When the gas-phase dissociative ionization e⁻ + WHF2 → WHF⁺ + F + 2 e⁻ is calculated with CCSD(T)//ωB97X-D3(BJ) (remark: not checked against measurements; a ground state's spin is unsure), the 0 K thermochemical threshold energy is 14.14 eV. We ran PBEsol on HSE06 geometries on a missing gallium atom in β-gallium oxide (charge 0, spin 1/2, on the Ga site with 4 O at a mean 1.84 Å, about C1 symmetry, nucleus: Ga with 5 O at 1.87 to 2.08 Å, part of the defect, 3.19 Å from the atom with the most spin) (remark: this charge is never the stable one) and found that its nuclear quadrupole coupling constant (NQCC) of gallium-69 is -26.0 MHz and its atomic spin population (Voronoi partitioning) is -0.001 electrons. When the reaction [C5H6O2]H* + Hf(OtBu)4 → [C5H6O2]Hf(OtBu)3* + tBuOH (Hf(OtBu)4 = tetrakis(tert-butoxo)hafnium) at a full inhibitor layer of acetylacetone (enol) (bound by Hacac → C5H7O2* + ½ H2; 2.5 per nm²) on Ru (0001), bare (surface cell area 1.57 nm², p = 10 Pa) is calculated with transition-state theory on r2SCAN+rVV10 (remark: not checked against measurements; with estimated vibrations), the Ea(from adsorbed state, 250 °C) in the Arrhenius rate law is 0.88 eV, the log10 of the frequency factor for reaction of the adsorbed molecule in s⁻¹ at 250 °C is 11.8, the log10(k/s⁻¹) from the adsorbed state at 250 °C is 3.3, the log10(k_−1/s⁻¹) for the reverse step at 250 °C is 7.8, the Arrhenius desorption energy E_des of the gaseous product, T = 250 °C is 1.08 eV and the log10(A_des / s⁻¹) for the gaseous product at 250 °C is 14.4. We ran r²SCAN on the B1-TiN(111)/fcc-Cu(111) interface with Ti-terminated TiN (bottom layer named first, 9:13 surface-cell coincidence, residual strain ≤ 0.8%, close-packed rows at 14° to those of the preceding crystal) (remark: this method missed its lab check; an idealized interface) and found that its work of adhesion between TiN (bottom) and Cu (top) is 3.71 J/m². When the gas-phase dissociative electron attachment e⁻ + In(allyl)Me → InMe + allyl⁻ is calculated with CCSD(T)//ωB97X-D3(BJ) (remark: not checked against measurements), the 0 K thermochemical threshold energy is 0.03 eV. We ran HSE06-D3//r2SCAN+rVV10 on SiH2(NHtBu)2 adsorbed on hydroxylated bixbyite Y2O3(111), with 3.1 bridging OH per nm² (coverage 0.52 per nm², intact) (remark: not checked against measurements) and found that its binding energy to the surface (negative if bound) is -2.50 eV. When magnesium substituting for hafnium paired with silicon substituting for hafnium in polar orthorhombic hafnium oxide (#29) (lowest formation energy configuration for each q) is calculated with r²SCAN (remark: the supercell may bias an open shell's anisotropy; not checked against measurements), the P_min (q = -3, EF at VBM), lowest principal value of the elastic dipole tensor Pij (P > 0 for expansion) is 3.8 eV, the elastic dipole P_mid (intermediate eigenvalue, positive for outward expansion of the crystal), charge -3, EF = VBM is 11.1 eV and the maximum eigenvalue of the elastic dipole tensor Pij for q = -3 and EF = E_VBM (positive = expansive) is 14.2 eV. We ran LAK on r2SCAN geometries on the 12 Zn atoms in In-Ga-Zn oxide (amorphous, 4:1:1 metal atomic ratio) (undefected host, quenched structure no. 4) (remark: such values missed their lab check; a learned potential made the glass) and found that its avg. ⁶⁷Zn QCC magnitude (C_Q, all sites) is 22.3 MHz, its site-averaged magnitude of the ⁶⁷Zn NMR quadrupolar coupling C_Q (6 sites with 4 O in the first coordination shell) is 24.1 MHz and its site-averaged magnitude of the ⁶⁷Zn NMR quadrupolar coupling C_Q (6 sites with 5 O in the first coordination shell) is 20.4 MHz. When the aqueous cleavage of the Si-Cl bond of SiH3-Cl by F⁻ (3 further explicit waters, etchant at 1 mol/L, associative path) is calculated with DLPNO-CCSD(T)/CBS//B3LYP-D4 plus ωB97M-V/SMD solvation (remark: this method missed its lab check), the complexation free energy at 25 °C (reactant complex minus separated reactants) is 31.4 kJ mol⁻¹, the free energy ΔG of the reaction intermediate referenced to infinitely separated reactants (adduct, 25 °C) is -26.8 kJ mol⁻¹ and the relative free energy of the product complex (PC) at 25 °C, with the sum of the isolated reactants set to zero is -32.5 kJ mol⁻¹. When F2 on a (2×1)-O overlayer at threefold hollows on Mo(110), θ_O = 1/2 ML (coverage 0.89 per nm², reacted: split into 2 × F (on Mo), 1 F-F bond opened) is calculated with r2SCAN+rVV10, the net Bader charge of the original adsorbate species is -1.42 e and the adsorbate-induced work-function shift, Δφ is 0.30 eV. We ran transition-state theory on rev-vdW-DF2 on the Mo adatom on single-layer 1T-SnS2 (remark: the same calculation in r2SCAN+rVV10 missed its lab check on barriers; functionals disagree on its spin; the prefactor is assumed, and may be tenfold off) and found that its hopping rate per path in the easiest direction at 25 °C is 4.5e-17 s⁻¹, its hopping rate per path in the easiest direction at 100 °C is 4e-11 s⁻¹, its hopping rate per path in the easiest direction at 250 °C is 0.00027 s⁻¹ and its hopping rate per path in the easiest direction at 400 °C is 1.7 s⁻¹. When the reaction NH2* → NH* + H* on Si-terminated MnP-type RhSi(011) (axes b < a < c) is calculated with r2SCAN+rVV10//rev-vdW-DF2 (remark: not checked against measurements), the reaction energy for separately adsorbed reactants and products is 1.32 eV. When oxygen-vacancy–sulfur complex near the interface of an amorphous HfO2 film on amorphous InGa3Zn2O8 (in the amorphous InGa3Zn2O8, 0.7 Å away from interface 1) is calculated with TASK (remark: one site in one model; a metastable level in HSE06; includes a wider rearrangement of the stack; its depth differs with its charge; the same calculation in HSE06 missed its lab check), the thermodynamic charge-state transition energy (+4/+3) measured from the valence band top of amorphous InGa3Zn2O8 is 1.17 eV and the thermodynamic charge-state transition energy (+3/+2) measured from the valence band top of amorphous InGa3Zn2O8 is 1.37 eV. When an O atom (bonded to 3 In and 1 Zn; 2.56 Å from the defect) at an O vacancy (charge +2; the missing O was bonded to 3 In and 1 Ga; nearest metals In at 2.3 Å, In at 2.3 Å, Ga at 2.5 Å, In at 2.6 Å and In at 3.4 Å) in In-Ga-Zn oxide (amorphous, 5:1:3 metal atomic ratio) is calculated with r²SCAN (remark: such values missed their lab check; a learned potential made the glass), the C_Q (e²qQ/h) of ¹⁷O is 3.73 MHz and the ηQ is 0.63. We ran r2SCAN+rVV10 on the reaction Al(CH3)3(g) → Al(CH3)2* + CH3* (dissociative adsorption) at the two atoms of one dimer (bare Si and bare Si) on otherwise passivated Si(001)-(2×1):Cl surface (2.36 nm² supercell) and found that its zero-point correction to the reaction energy (from the separated reactants to the product) is 0.12 eV. When Si DB with Si_2O backbonding near the interface of HfO2/SiO2/Si(001) (0.6 Å into the Si from interface 1, the upper (001) face of Si against SiO2, total charge 0, reaction: Si-H → bare Si + H on a nearby anion) is calculated with r²SCAN (remark: one path at one site in one model; the same calculation in HSE06 missed its lab check), the Ea (forward) is 3.32 eV. When a Se vacancy (charge -2; 1.6 Å into the monolayer WSe2 from the interface; nearest its centre are W at 2.4 Å, W at 2.6 Å and W at 2.6 Å) in a stack of monolayer WSe2 capped with amorphous HfO2 is calculated with PBEsol on HSE06+D3(BJ) geometries (remark: atoms' shifts narrowly missed their lab check; one small model of the interface), the initial-state contribution to the defect-induced W 4f binding-energy shift ΔEB of an individual atom 4.2 Å from the defect center (algebraically lower of 2 distinct shifts at that distance) is -0.54 eV, the defect-induced initial-state W 4f binding-energy shift for one atom 4.2 Å from the defect center (higher-valued of 2 site types at that distance) is -0.48 eV and the defect-induced initial-state ΔEB(O 1s) for one atom at a distance of 4.2 Å from the defect center is -0.08 eV. When a Ga atom (bonded to 5 O; 2.98 Å from the defect) at interstitial H (charge -1; as a hydroxyl; nearest metals Zn at 2.5 Å, Ga at 2.6 Å, In at 2.7 Å, Zn at 2.8 Å and Ga at 3.0 Å) in InGaZnO4 in a low-density amorphous state at 5.53 g/cm³ is calculated with r²SCAN (remark: not checked against measurements; a learned potential made the glass; the structure isn't a minimum in HSE06; metals trap two of the electrons, and in HSE06 such forms are almost never as stable as charge +1; includes a lasting rearrangement of the glass; without the cell's charged background, about 0.2 eV higher per unit of positive charge; with the core hole its sign may differ), the initial-state Ga 1s binding energy relative to the average for gallium in the defect-free film is 0.39 eV and the initial-state chemical shift of the Ga 1s XPS binding energy from the same atom's defect-free value is -0.06 eV. When a C atom (in CH4AlO; bonded to 3 H and Al) of the adsorbed product of the step O-AlMe2* + H2O → O-AlMe(OH)* + CH4 (earlier: AlMe3 monomer binds at O-H and loses Me as CH4) on hydroxylated α-Al2O3(0001) (15.3 bridging OH/nm²) (surface coverage 0.73 nm⁻²) is calculated with r2SCAN on r2SCAN+rVV10 geometries (remark: the product may have lower forms), the ground-state Bader charge of C is -0.64 e, the Bader charge on core-ionised C, counting the hole's positive charge is -1.33 e and the gain in QTAIM electron population of the adsorbate due to the core hole (exaggerates the charge transfer) is 0.10. We ran r²SCAN on polar orthorhombic (Pca21) HfO2 with Ti on 6.25% of the cation sites (biaxially strained (-3%) (001) film, one Hf30Ti2O64 special quasi-random supercell, monodomain state, direction 1 the long axis and direction 3 the polar axis, with P measured from fluorite) (remark: not checked against measurements) and found that its substrate-clamped piezoelectric constant d33,f in the out-of-plane direction is -0.48 pm/V. We ran ωB97M-V//r2SCAN+rVV10 on the reaction AcOH → OAc* + H* (by O-H scission, opening one of the surface's Si-O bonds; AcOH = acetic acid) on amorphous SiO2 with 4.1 OH/nm² (1.45 nm² supercell) (remark: r2SCAN+rVV10 missed its lab check on barriers; a lower path may exist; one patch of a glass that a learned potential made; the slab has a lower form) and found that its Ea from the adsorbed state is 1.54 eV and its TS energy relative to separated reactants is 0.48 eV. When an O vacancy near the interface of GeO2 on Ge(001) (0.6 Å into the amorphous GeO2 from interface 1, total charge +1, reaction: among the atoms of Ge-H-Ge, a step that breaks Ge-H and forms Ge-Ge and O-H) is calculated with r2SCAN + transition-state theory with a kT/h prefactor (remark: one path at one site in one model; a more direct path may be much lower; may include a change elsewhere in the stack; more than one step, with one saddle converged; not checked against measurements), the log10(k_forward [s⁻¹]), ZPE included, at 125 °C is -2.4 and the log10(k_forward [s⁻¹]), ZPE included, at 400 °C is 4.1. We ran ωB97M-V/SMD//B3LYP-D4 on Si–Ge bond breaking mediated by two HF in the SiGe model compound Si(GeH3)(OH)2-GeH3 in water (3 extra explicit H2O, [preassociated etchant] = 1 M, associative mechanism) (remark: this method missed its lab check) and found that its electronic energy of the post-reactive complex measured from the reactants at infinite separation is -151.8 kJ mol⁻¹. When a single Re atom on unsupported monolayer hexagonal BN with a six-atom ring hole passivated by 6 H, one per rim atom is calculated with HSE06+rVV10 on r2SCAN+rVV10 geometries (remark: the same calculation in r2SCAN+rVV10 missed its lab check; a second code binds it more weakly; a lower state that displaces an atom of the sheet isn't counted), the Eb at the lowest-energy site, relative to the free atom (positive = bound) is 0.14 eV. We ran PBEsol on r2SCAN geometries on amorphous TiN with one added Re atom (largest-void insertion with ionic relaxation, mean of the per-site values) (remark: the same calculation in r2SCAN missed its lab check; a learned potential made the glass; the glass settled further at some sites; some hops don't start from their lowest state; single hops understate the barrier to diffusion) and found that its lowest barrier for a single hop is 2.53 eV and its E_sol at the saddle point of the easiest hop, referenced to bulk Re is 3.64 eV. When *CH3CH(CH)NC(CH3)NCH(CH)CH3 → *CH3CH(C)NC(CH3)NCH(CH)CH3 + *H over Co(0001) is calculated with harmonic transition-state theory on rev-vdW-DF2 (remark: this method missed its lab check on barriers), the decadic logarithm of the forward rate coefficient in s⁻¹ at 200 °C is 9.0, the decadic logarithm of the forward rate coefficient in s⁻¹ at 300 °C is 9.8, the decadic logarithm of the forward rate coefficient in s⁻¹ at 400 °C is 10.3 and the log10 of the reverse rate constant in s⁻¹ at 300 °C, per site at unit coverages is 8.5. We ran ωB97X-D3(BJ) on gaseous Mo(NMe2)3⁻ (triplet, anion of: tris(dimethylamido)molybdenum) and found that its Hirshfeld charge q(Mo) is 0.32 e, its q_Hirshfeld per NMe2 ligand is -0.44 e, its Hirshfeld spin population ρ_spin(Mo) is 1.86 and its spin population on each dimethylamido group from Hirshfeld partitioning is 0.05. We ran HSE06 on a regular Si-Si bond with added H near the interface of nitrided SiO2 on Si(001) (1.2 Å from interface 1 on the Si side) (remark: one site in one model; the defect moves or rebonds away from this site; not checked against measurements) and found that its detachment energy of hydrogen as a free atom, with the charge state staying at 0 is 1.44 eV. When gaseous RhH(CO) (name: carbonylhydridorhodium) is calculated with ωB97M-V without VV10//ωB97X-D3(BJ) (remark: not checked against measurements), the static isotropic electronic polarizability α_iso is 7.46 Å^3. We ran r²SCAN on palladium substituting for zirconium in monoclinic zirconia (lowest formation energy configuration for each q) (remark: not checked against measurements) and found that its (0/-) acceptor level above the valence band is 1.77 eV, its pressure coefficient of ε(0/-1) − EV is 31 meV/GPa and its pressure dependence of the (0/-1) level depth below EC, d(EC − ET)/dP is -30 meV/GPa. We ran RPBE//rev-vdW-DF2 on the reaction Al(C2H5)2(Cp)* → Al(C2H5)(Cp)* + C2H5* on Al/Rh-terminated RhAl(110) (remark: this method puts whole depositions too far uphill) and found that its reaction energy for separately adsorbed reactants and products is -0.33 eV. When the attack of aqueous HF2⁻ on SiGe beneath its native oxide (modeled by the Si(OSiH3)(GeH3)2-GeH3 cluster) with rupture of the Si–Ge bond (3 added explicit waters, c(etchant) = 1 mol/L, along the associative path) is calculated with r2SCAN-D4/SMD//B3LYP-D4 (remark: this method missed its lab check; rough, as its top isn't a saddle; ωB97M-V's barriers for Ge and SiGe are far above those from measured etch rates), the Gibbs free energy barrier at 25 °C (largest rise from the reactants or any preceding minimum) is 62.1 kJ mol⁻¹ and the log10 of the pseudo-first-order Eyring rate constant per bond in s⁻¹ at 25 °C and 1 mol/L etchant is 1.9.